DFT results

formula  system  functional  remark  result
bare Ru(0001)  band of the skeletal bend at Ru bonded to C and 9 Ru (mixed with the skeletal bend at CH2 bonded to C and three Ru; antisymmetric Ru-C stretch of CH2 bonded to C and three Ru; 2 modes per cell) at the reacting site after the step ZnEt* → Zn* + Et* (earlier: ZnEt2 dissociates at its bond to Et), 1.0 nm² cell  GGA-PBEsol  not checked against measurements; the product may have lower forms  IIR per cell (E ⊥ surface) 0.0 km/mol
β-Si3N4(0001) with 6.0 NH2/nm² and 6.0 NH/nm²  band of the symmetric N-H stretch of NH2 bonded to Hf and Si (one mode per cell) at the reacting site after the step N-Hf(NH2)(NMe2)2* + NH3 → N-Hf(NH2)2(NMe2)* + HNMe2 (earlier: Hf(NMe2)4 binds at N-H and loses NMe2 as HNMe2, then NH3 replaces the grafted group's NMe2 with NH2, releasing HNMe2), cell area 1.5 nm²  rev-vdW-DF2  not checked against measurements; the product may have lower forms  IIR per cell (E ⊥ surface) 0.0 km/mol
Q³ α-cristobalite SiO2(101) surface (4.9 SiOH nm⁻²)  band of the Hf-O stretch of OH bonded to Hf (the 3rd highest in wavenumber of 3 such; one mode per cell) at the reacting site after the step O-Hf(C5H5)(OH)2* + H2O → O-Hf(OH)3* + CpH (earlier: HfCp(NMe2)3 binds at O-H and loses NMe2 as HNMe2, then H2O replaces the grafted group's NMe2 with OH, releasing HNMe2 (twice)), cell area 1.6 nm²  GGA-PBEsol  not checked against measurements; the product may have lower forms; less sure, as it couples to atoms that were held; rough, from few k-points  IR intensity per cell summed over both in-plane directions 120 km/mol
Mo(110) (clean)  band of the Si-Cl stretch of Cl bonded to Mo and Si (mixed with the Mo-Si stretch of Si bonded to three Cl and Mo; one mode per cell) at the reacting site after the step SiCl4 → SiCl3* + Cl*, cell area 1.1 nm²  r²SCAN+rVV10  not checked against measurements; the product may have lower forms  IIR per cell (E ⊥ surface) 1.2 km/mol
otherwise H-covered Si(110)  band of the umbrella of CH3 bonded to Si (one mode per cell) at the reacting site before the step SiH2CH3* → SiH* + CH4(g) (at two bonded surface atoms (Si-SiH2CH3 and Si-H)), 1.3 nm² cell  r²SCAN+rVV10  not checked against measurements  IIR per cell (E ⊥ surface) 3.6 km/mol
hydroxylated monoclinic HfO2(-111) with terminal and bridging OH densities of 2.3 and 2.3 nm⁻² respectively  band of the Hf-O stretch of OH bonded to Hf and Zn (one mode per cell) at the reacting site after the step O-H* + ZnEt2 → O-ZnEt* + C2H6, cell area 1.3 nm²  r²SCAN+rVV10  not checked against measurements; the product may have lower forms  IIR per cell (E ⊥ surface) 17 km/mol
hydroxylated (0001) surface of α-Al2O3 at a bridging OH coverage of 15.3 nm⁻²  band of the O-H stretch of OH bonded to two Al (the lower in wavenumber of 2 such; one mode per cell) at the reacting site before the step O-H* + Si(nPr)Cl3 → O-Si(nPr)Cl2* + HCl, cell area 1.4 nm²  GGA-PBEsol  not checked against measurements  IIR per cell (E ⊥ surface) 6.7 km/mol
otherwise clean Si0.25Ge0.75(001)-2×1  band of the Si-H stretch of SiH bonded to two Ge and Si (one mode per cell) at the reacting site before the step Cl* + H* → HCl(g) (at neighbouring atoms of two dimers in one row (Si-Cl and Si-H)), cell area 2.5 nm²  GGA-PBEsol  not checked against measurements  IIR per cell (E ⊥ surface) 9.5 km/mol
a-InGaZnO4 surface at a coverage of 6.9 OH/nm²  band of the O-H stretch of OH bonded to two Ga (one mode per cell) at the reacting site after the step O-GaMe2* + H2O → O-GaMe(OH)* + CH4 (earlier: GaMe3 binds at O-H and loses Me as CH4), cell area 1.2 nm²  GGA-PBEsol  not checked against measurements; one small patch, and a learned potential made the glass; the product may have lower forms; rough, from few k-points  IR intensity per cell summed over both in-plane directions 22 km/mol
Rh(111) (clean)  band of the symmetric Rh-O stretch of O bonded to C and three Rh (mixed with the motion of the slab's own bonds; skeletal bend at Rh bonded to O and 9 Rh; one mode per cell) at the reacting site before the step OMe* → O* + CH3* (earlier: OMe is adsorbed alone), cell area 1.0 nm²  rev-vdW-DF2  not checked against measurements  IIR per cell (E ⊥ surface) 1.0 km/mol